Calculated properties

the reaction Ti(CH3CH(CH2)CH3)Br3* → Ti(CH3C(CH2)CH3)Br3* + H* on Al-terminated γ-TiAl(110) by r²SCAN+rVV10//rev-vdW-DF2 (remark: the same calculation in rev-vdW-DF2 missed its lab check; the slab's lower magnetic state isn't used; further bonds break past the saddle) -> activation energy from the adsorbed reactant 0.82 eV
on Ru(10$\bar{1}$5), the step Ru(CH$_3$C(CH$_2$)C(CH$_2$)CH$_2$)(a) → Ru(a) + CH$_3$C(CH$_2$)C(CH$_2$)CH$_2$(a) by r²SCAN+rVV10//rev-vdW-DF2 (remark: the same calculation in rev-vdW-DF2 missed its lab check; the saddle has no imaginary mode on a rigid slab; the barrier may be far too high, as the path may not begin at the reactant's lowest pose) -> activation energy from the adsorbed reactant 0.82 eV
TaBr$_4$* → TaBr$_3$* + Br* on the Al-terminated Al$_3$Ta(110) surface by optB88-vdW//rev-vdW-DF2 (remark: the same calculation in rev-vdW-DF2 missed its lab check) -> activation energy from the adsorbed reactant 0.34 eV
the reaction CH3C* → CH3* + C* on Si-terminated IrSi(011) (axes b < a < c) by optB88-vdW//rev-vdW-DF2 (remark: the same calculation in rev-vdW-DF2 missed its lab check) -> activation energy from the adsorbed reactant 2.24 eV
CH$_3$NH$_2$* -> CH$_3$NH* + H* on δ-Ni$_2$Si(100) with Ni termination, in the b < a < c setting by r²SCAN+rVV10//rev-vdW-DF2 (remark: the same calculation in rev-vdW-DF2 missed its lab check) -> activation energy from the adsorbed reactant 1.45 eV, transition-state energy relative to the gas-phase reactant -0.14 eV
the reaction CH2* → CH* + H* on Ir(111) by r²SCAN+rVV10//rev-vdW-DF2 (remark: the same calculation in rev-vdW-DF2 missed its lab check; the saddle is mainly another motion than the bond's breaking) -> activation energy from the adsorbed reactant 0.06 eV
reaction Co(tmeda)* → Co* + tmeda* on Si-terminated CoSi2(111) precovered with 2.7 Co per nm², 1.12 nm² cell, tmeda: tetramethylethylenediamine by r²SCAN+rVV10//rev-vdW-DF2 (remark: the same calculation in rev-vdW-DF2 missed its lab check on clean surfaces' barriers; may include the slab's own magnetism; the barrier may be far too high, as the path may not begin at the reactant's lowest pose) -> activation energy from the adsorbed reactant 1.49 eV, E$_{TS}$ − E(separately adsorbed products) 1.47 eV
the reaction Rh(C2H4)2(Cp)* → Rh(C2H4)(Cp)* + C2H4* on Rh(111) by rev-vdW-DF2 (remark: this method missed its lab check; a lower path, on which other bonds change too, may exist) -> activation energy from the adsorbed reactant 1.56 eV, transition-state energy relative to the gas-phase reactant 0.16 eV
the reaction Ni(CH3CH(CH3)NCHCHNC(CH3)CH3)(iPr-dad)* → Ni(iPr-dad)* + CH3CH(CH3)NCHCHNC(CH3)CH3* on Al/Ni-terminated NiAl(110), iPr-dad: 1,4-diisopropyl-1,4-diazabutadiene by rev-vdW-DF2 (remark: this method missed its lab check; the barrier may be far too high, as the path may not begin at the reactant's lowest pose) -> activation energy from the adsorbed reactant 0.93 eV
Ti(HBr)(NH$_2$)Br$_2$* fragmentation step giving Ti(NH$_2$)Br$_2$* + HBr* on a TiN(100) slab with an N/Ti mixed termination by rev-vdW-DF2 (remark: this method missed its lab check; freeing the products takes more than this barrier; only an estimate, as no saddle converged; a reactant or product has no intact minimum) -> activation energy from the adsorbed reactant 0.20 eV
the reaction CHCHCCHCHC* → CCHCHC* + C2H2* on W(110) by RPBE//rev-vdW-DF2 -> activation energy from the adsorbed reactant 0.40 eV
reaction H2* → 2 H* on Al-terminated θ-CuAl2(001) precovered with 15.7 Al per nm², in-plane cell area 1.46 nm² by RPBE//rev-vdW-DF2 (remark: a stray imaginary mode, so a lower structure may lie near; the surface itself rearranges) -> activation energy from the adsorbed reactant 0.82 eV